DFT results

amorphous gallium-zinc oxide (5:1 Ga:Zn), O atom (bonded to 2 Ga and 1 Zn; to 3 Ga and 1 Zn without the defect; 3.62 Å from the defect) at an O vacancy (charge +2; the missing O was bonded to 3 Ga; nearest metals Ga at 2.2 Å, Ga at 2.5 Å, Ga at 2.6 Å, Ga at 3.1 Å and Zn at 3.1 Å) | LAK on r2SCAN geometries (remark: such values missed their lab check; a learned potential made the glass) | quadrupole coupling C_Q of ¹⁷O 3.00 MHz
In-Ga-Zn oxide (amorphous, 2:1:3 metal atomic ratio), O atom (bonded to 1 In and 3 Zn at 1.94 to 2.27 Å), quenched structure 3, no defects | LAK on r2SCAN geometries (remark: such values missed their lab check; a learned potential made the glass) | quadrupole coupling C_Q of ¹⁷O 0.94 MHz
amorphous indium-gallium oxide (1:5 In:Ga), O atom (bonded to 3 Ga; 3.16 Å from the defect) at an O vacancy (charge 0; the missing O was bonded to 3 Ga; nearest metals Ga at 1.4 Å, Ga at 1.8 Å, Ga at 2.2 Å, Ga at 3.4 Å and Ga at 3.4 Å) | HSE06 on r2SCAN geometries (remark: such values missed their lab check; a learned potential made the glass) | quadrupole coupling C_Q of ¹⁷O 4.14 MHz
amorphous In-Ga-Zn oxide (In:Ga:Zn = 1:4:1), O atom (bonded to 1 In and 2 Ga at 1.99 to 2.11 Å), defect-free, quenched sample 8 | LAK on r2SCAN geometries (remark: such values missed their lab check; a learned potential made the glass) | quadrupole coupling C_Q of ¹⁷O 3.23 MHz
amorphous In-Ga-Zn oxide (In:Ga:Zn = 1:3:2), O atom (bonded to 2 In and 1 Ga; 2.71 Å from the defect) at an O vacancy holding one H (charge +1; as H on metal; the missing O was bonded to 2 Ga and 1 Zn; nearest metals Ga at 1.8 Å, Ga at 1.9 Å, Zn at 2.2 Å, Ga at 2.9 Å and Zn at 3.4 Å) | LAK on r2SCAN geometries (remark: such values missed their lab check; a learned potential made the glass; the sign means little, as η is near 1) | quadrupole coupling C_Q of ¹⁷O 3.55 MHz
amorphous Ga-Zn oxide (Ga:Zn = 1:1), O atom (bonded to 2 Ga and 2 Zn; 3.24 Å from the defect) at an O vacancy holding two H (charge +2; as one H on metal and a hydroxyl; the missing O was bonded to 2 Ga and 1 Zn; nearest metals Ga at 1.8 Å, Zn at 2.2 Å, Ga at 2.9 Å, Zn at 3.1 Å and Ga at 3.2 Å) | r2SCAN (remark: such values missed their lab check; a learned potential made the glass; the sign means little, as η is near 1) | quadrupole coupling C_Q of ¹⁷O 3.93 MHz | field-gradient asymmetry η 0.96
amorphous In-Ga-Zn oxide (In:Ga:Zn = 2:1:2), O atom (bonded to 2 In and 1 Zn at 1.91 to 2.06 Å), defect-free, quenched sample 5 | LAK on r2SCAN geometries (remark: such values missed their lab check; a learned potential made the glass) | quadrupole coupling C_Q of ¹⁷O 4.48 MHz
In-Ga-Zn oxide (amorphous, 4:1:1 metal atomic ratio), O atom (bonded to 2 In, 1 Ga and 1 Zn; 3.08 Å from the defect) at an O vacancy with one H 3.7 Å away (charge -1; as H on metal; the missing O was bonded to 4 In; the metals nearest to the vacant site are Ga at 1.7 Å, In at 1.7 Å, In at 1.8 Å, In at 3.2 Å and Zn at 3.6 Å) | r2SCAN (remark: such values missed their lab check; a learned potential made the glass; it may ionize in a larger cell; metals trap two of the electrons, and in HSE06 such forms are almost never as stable as charge +1; the sign means little, as η is near 1) | quadrupole coupling C_Q of ¹⁷O 1.26 MHz | field-gradient asymmetry η 0.99
amorphous gallium-zinc oxide (2:1 Ga:Zn), O atom (bonded to 1 Ga and 2 Zn; 2.57 Å from the defect) at an O vacancy holding two H (charge 0; as two H on metals; the missing O was bonded to 2 Ga and 1 Zn; nearest metals Ga at 1.7 Å, Zn at 1.8 Å, Ga at 2.1 Å, Ga at 3.0 Å and Ga at 3.3 Å) | LAK on r2SCAN geometries (remark: such values missed their lab check; a learned potential made the glass) | quadrupole coupling C_Q of ¹⁷O -4.23 MHz
amorphous gallium-zinc oxide (1:5 Ga:Zn), O atom (bonded to 4 Zn; 3.01 Å from the defect) at interstitial H (charge -1; as H on metal; nearest metals Zn at 1.6 Å, Zn at 1.7 Å, Zn at 2.5 Å, Zn at 3.0 Å and Ga at 3.0 Å) | r2SCAN (remark: such values missed their lab check; a learned potential made the glass; usually not the lowest form at this charge; includes a lasting rearrangement of the glass) | quadrupole coupling C_Q of ¹⁷O 2.36 MHz | field-gradient asymmetry η 0.73
In-Ga-Zn oxide (amorphous, 1:3:6 metal atomic ratio), O atom (bonded to 2 Ga and 1 Zn at 1.85 to 2.12 Å), quenched structure 8, no defects | LAK on r2SCAN geometries (remark: such values missed their lab check; a learned potential made the glass) | quadrupole coupling C_Q of ¹⁷O 4.07 MHz
amorphous indium-zinc oxide (2:1 In:Zn), O atom (bonded to 4 In at 2.19 to 2.34 Å), quenched structure 6, no defects | r2SCAN with semicore states (remark: such values missed their lab check; a learned potential made the glass) | quadrupole coupling C_Q of ¹⁷O 2.88 MHz
amorphous indium-gallium oxide (3:1 In:Ga), O atom (bonded to 3 In at 2.04 to 2.09 Å), quenched structure 6, no defects | LAK on r2SCAN geometries (remark: such values missed their lab check; a learned potential made the glass) | quadrupole coupling C_Q of ¹⁷O 3.93 MHz
amorphous In-Ga-Zn oxide (In:Ga:Zn = 2:3:1), O atom (bonded to 2 Ga and 1 Zn at 1.81 to 2.04 Å), defect-free, quenched sample 4 | r2SCAN with semicore states (remark: such values missed their lab check; a learned potential made the glass) | quadrupole coupling C_Q of ¹⁷O 4.42 MHz
amorphous gallium-zinc oxide (1:2 Ga:Zn), O atom (bonded to 4 Zn at 1.92 to 2.10 Å), quenched structure 6, no defects | r2SCAN with semicore states (remark: such values missed their lab check; a learned potential made the glass) | quadrupole coupling C_Q of ¹⁷O 3.72 MHz
amorphous In-Zn oxide (In:Zn = 5:1), O atom (bonded to 4 In at 2.11 to 2.25 Å), defect-free, quenched sample 7 | r2SCAN with semicore states (remark: such values missed their lab check; a learned potential made the glass) | quadrupole coupling C_Q of ¹⁷O 2.07 MHz
amorphous indium-gallium oxide (2:1 In:Ga), O atom (bonded to 3 In at 2.09 to 2.14 Å), quenched structure 7, no defects | r2SCAN with semicore states (remark: such values missed their lab check; a learned potential made the glass) | quadrupole coupling C_Q of ¹⁷O 3.87 MHz
amorphous indium-zinc oxide (1:1 In:Zn), O atom (bonded to 1 In and 3 Zn; to 1 In and 2 Zn without the defect; 3.17 Å from the defect) at an O vacancy (charge +2; the missing O was bonded to 1 In and 3 Zn; nearest metals In at 1.9 Å, Zn at 2.2 Å, Zn at 2.6 Å, Zn at 3.0 Å and Zn at 3.3 Å) | HSE06 on r2SCAN geometries (remark: such values missed their lab check; a learned potential made the glass; includes a lasting rearrangement of the glass; the sign means little, as η is near 1) | quadrupole coupling C_Q of ¹⁷O -2.55 MHz
amorphous indium-zinc oxide (1:5 In:Zn), O atom (bonded to 4 Zn; 3.97 Å from the defect) at interstitial H (charge +1; as a hydroxyl; nearest metals Zn at 2.3 Å, Zn at 2.4 Å, Zn at 2.5 Å, Zn at 2.5 Å and Zn at 2.8 Å) | r2SCAN (remark: such values missed their lab check; a learned potential made the glass) | quadrupole coupling C_Q of ¹⁷O -3.03 MHz | field-gradient asymmetry η 0.71
amorphous In-Ga-Zn oxide (In:Ga:Zn = 10:1:1), O atom (bonded to 3 In and 1 Ga; to 2 In and 1 Ga without the defect; 3.03 Å from the defect) at interstitial H (charge +1; as a hydroxyl; nearest metals Ga at 2.4 Å, In at 2.6 Å, In at 2.8 Å, In at 2.9 Å and Zn at 3.2 Å) | r2SCAN (remark: such values missed their lab check; a learned potential made the glass; includes a lasting rearrangement of the glass) | quadrupole coupling C_Q of ¹⁷O 2.02 MHz | field-gradient asymmetry η 0.69
a-Ga2O3, O atom (neighbours Ga at 1.81 Å (which has 4 O), Ga at 1.83 Å (4 O), Ga at 1.90 Å (3 O); 3.01 Å from the defect) at an O vacancy with one H 2.6 Å away (charge -1; as H on metal; the missing O was bonded to 4 Ga; the metals nearest to the vacant site are Ga at 1.5 Å, Ga at 1.8 Å, Ga at 2.3 Å, Ga at 2.3 Å and Ga at 3.3 Å) | r2SCAN (remark: such values missed their lab check; a learned potential made the glass; metals trap two of the electrons) | quadrupole coupling C_Q of ¹⁷O 5.73 MHz | field-gradient asymmetry η 0.19
In-Ga-Zn oxide (amorphous, 5:1:6 metal atomic ratio), O atom (bonded to 1 In, 1 Ga and 1 Zn; 3.42 Å from the defect) at interstitial H (charge -1; as a hydroxyl; nearest metals Zn at 2.4 Å, Zn at 2.4 Å, Zn at 2.4 Å, Ga at 2.6 Å and In at 2.7 Å) | r2SCAN (remark: such values missed their lab check; a learned potential made the glass; it may ionize in a larger cell; metals trap two of the electrons, and in HSE06 such forms are almost never as stable as charge +1; includes a lasting rearrangement of the glass) | quadrupole coupling C_Q of ¹⁷O 3.83 MHz | field-gradient asymmetry η 0.55
amorphous InGaZnO4 (cooled at 3 K/ps), O atom (bonded to 2 In and 1 Ga; 3.35 Å from the defect) at an O vacancy with one H 2.4 Å away (charge -1; as H on metal; the missing O was bonded to 2 Ga and 1 Zn; the metals nearest to the vacant site are Zn at 1.4 Å, Ga at 1.4 Å, Ga at 2.0 Å, Zn at 3.4 Å and Zn at 3.7 Å) | r2SCAN (remark: such values missed their lab check; a learned potential made the glass; it may ionize in a larger cell; metals trap two of the electrons, and in HSE06 such forms are almost never as stable as charge +1) | quadrupole coupling C_Q of ¹⁷O 3.46 MHz | field-gradient asymmetry η 0.34
In-Ga-Zn oxide (amorphous, 1:2:1 metal atomic ratio), O atom (bonded to 2 In, 1 Ga and 1 Zn; 3.18 Å from the defect) at interstitial H (charge +1; as a hydroxyl; nearest metals Ga at 2.5 Å, In at 2.7 Å, In at 3.0 Å, Zn at 3.0 Å and Ga at 3.1 Å) | HSE06 on r2SCAN geometries (remark: such values missed their lab check; a learned potential made the glass) | quadrupole coupling C_Q of ¹⁷O 2.42 MHz